Computed values

| formula | space group | system | functional | result |
|---|---|---|---|---|
| AsGaGeSe | P3m1, no. 156 | - | r²SCAN and r²SCAN+rVV10 | electronic part of the relative permittivity (εel) 9.14; ε_ion 1.47; real part of the refractive index 3.02; double refraction 0.417; normal-incidence reflectance below the band gap 0.253; electronic part of the polarisability (αel) 17.1 Å³ per formula unit |
| davanite (K2O15Si6Ti) | - | - | r²SCAN | highest polar LO phonon frequency 1218 cm⁻¹ |
| BiO6SbW | C2, no. 5 | - | r²SCAN | electronic part of the relative permittivity (εel) 5.28; ε_ion 17.9; real part of the refractive index 2.30; double refraction 0.070; normal-incidence reflectance below the band gap 0.155; electronic part of the polarisability (αel) 17.9 Å³ per formula unit |
| HfTiS6 | Pm | - | r²SCAN and r²SCAN+rVV10 | index of refraction for z polarization 2.415; index of refraction for a-polarized light 2.915; nb 3.177 |
| BLa3O3S3 | P-1, no. 2 | - | HSE06 | electronic part of the relative permittivity (εel) 4.98; real part of the refractive index 2.23; double refraction 0.063; normal-incidence reflectance below the band gap 0.145; electronic part of the polarisability (αel) 26.1 Å³ per formula unit |
| La2Ta2O7F2 | C2/m | at 300 K | r²SCAN | a-axis phonon thermal conductivity κph 4.1 W m-1 K-1; κL along b 9.6 W m-1 K-1; lattice thermal conductivity along the c axis 4.3 W m-1 K-1 |
| Rb2SrCr2O8 | R-3m | - | r²SCAN | nearest-neighbour bond length d(Cr–O) 1.62 Å; nearest-neighbour bond length d(Sr–O) 2.61 Å; nearest-neighbour bond length d(Rb–O) 2.75 Å |
| AuF6Sb | Fm-3m, no. 225 | holes | HSE06 with spin–orbit coupling | Seebeck coefficient at 600 K and a carrier concentration of 1e+18 cm⁻³ 823 uV/K; Seebeck coefficient at 600 K and a carrier concentration of 1e+19 cm⁻³ 625 uV/K; Seebeck coefficient at 600 K and a carrier concentration of 1e+20 cm⁻³ 426 uV/K; Seebeck coefficient at 600 K and a carrier concentration of 1e+21 cm⁻³ 226 uV/K |
| Cd2BeO3 | Cmc21 | - | r²SCAN | volume per atom 12 A^3/atom |
| SrZnO2 | P3121 | - | r²SCAN | stiffness coefficient c11 153 GPa; stiffness coefficient c12 94.4 GPa; stiffness coefficient c13 74.8 GPa; stiffness coefficient c33 137 GPa; stiffness coefficient c44 35.1 GPa; stiffness coefficient c14 2.6 GPa |
| Al7BN8 | Cm, no. 8 | negative charge carriers (e⁻) | PBEsol on HSE06 bands | high-energy cut-off of the phonon spectrum 119 meV |
| BCAO (BaCo2(AsO4)2) | R-3, no. 148 | at a temperature of 600 K | r²SCAN+U | frequency at 50% cumulative lattice thermal conductivity for 100 nm grains 67 cm⁻¹; frequency at 90% cumulative lattice thermal conductivity for 100 nm grains 254 cm⁻¹ |